First-principles data

formula, space group, system, method, remark, result
BHS, P2_13, -, r²SCAN, -, net spin moment 0.00 μB/atom
CoLi4O4, Cmcm, -, r2SCAN+U, -, volume per atom 9.6 Å³ per atom
FeKPO4, I-4, -, r2SCAN+rVV10, -, volume per atom 14.6 Å³ per atom
Pt3CoO6, Cmmm, -, HSE, -, formation energy per atom -0.74 eV/atom
VNiAc2O6, C2/m, -, r²SCAN, the magnetic order is undecided, net spin moment 0.30 μB/atom
Ga3PSe3, Pc, -, r²SCAN, -, formation energy per atom -0.65 eV/atom
Y2RbSbS5, Cmc2_1, -, r2SCAN+rVV10, -, ρ_calc 3.89 g cm⁻³; formation energy ΔE_cp relative to the most competing phases 35 meV/atom; cohesive energy (E_coh) 4.78 eV/atom
CdTl2SiSe4, I-42m, -, HSEsol, -, net spin moment 0.00 μB/atom
Ga2BaSe4, I-4, -, HSE, -, calculated E_g 3.05 eV
AgIBr, Cmce, -, r2SCAN+rVV10, -, calculated E_g 1.09 eV
LaCr2Si2C, P4/mmm, no spin, r²SCAN, -, bulk elastic modulus 163 GPa
Mn2C, I41/amd, -, r²SCAN, -, max. atomic moment 3.04 Bohr magnetons; saturation magnetization 0.00 T; abs((N_↑ − N_↓)/(N_↑ + N_↓)) at E_F 0.0 %; energy change from FM to the most stable non-FM ordering -17 meV per magnetic atom
ZnLu2BaO5, Pmmn, -, r²SCAN, -, net spin moment 0.00 μB/atom
PbNa2P4O12, P4/nbm, -, DD-r2SCANH with spin-orbit coupling, -, calculated E_g 7.87 eV
Bi3GdO4Cl4, Pmm2, -, r2SCAN+rVV10, -, formation energy per atom -2.00 eV/atom
Ni2La3Si2B12, I4/mmm, -, r²SCAN, -, ρ_calc 5.35 g cm⁻³; formation energy ΔE_cp relative to the most competing phases 15 meV/atom; cohesive energy (E_coh) 6.16 eV/atom; electronic DOS g(E_F) 0.24 per eV per atom